First-principles data

- TaW7 [Pm-3]: DFT (r2SCAN) a 5.081 angstrom
- PdAuNiSn2 [P3m1, trigonal], point defect Sb_Sn (next to 3 Ni and 3 Pd), 1 in 12: hybrid DFT (HSE06) D(E) averaged from about 0.4 eV below to about 0.4 eV above E_F 0.271 states/eV per atom
- Al4SbP3 [P-43m]: hybrid DFT (HSE06) modulus of rigidity (Hill average) 45.38 GPa, E_Hill 114.4 GPa, formation energy referenced to the F-43m phases of AlP and AlSb 65.88 meV atom⁻¹, Poisson's ratio from the Hill-averaged bulk and shear moduli 0.261, theoretical Vickers hardness (H_v, empirical model) 6.852 GPa, v_L (polycrystal) 6.857 km/s
- HfNiGa [P-62m, hexagonal]: PET-MAD-S 1.6 (machine-learned potential) V/N 15.2 Å³/atom
- NaGeSbO5 [C2/c], Ga substituting for Ge, 1 in 6: DFT (r2SCAN) ΔE_sub 2.02 eV
- GeRhTe3 [R-3, rhombohedral], ultrathin sheet, 3 layers: HSE06+D3 theoretical direct band gap 1.316 eV
- SnSi2Ge3 [Pmm2, orthorhombic], point defect Al_Sn (site 2 of 2), 1 in 8: AM05 (remark: doubtful: it includes the strain energy of another functional's geometry) ΔE_sub 0.13 eV
- ScAgTe2 [P-421m], (001) surface, 13.7 Å film: mBEEF VBM depth below vacuum 5.34 eV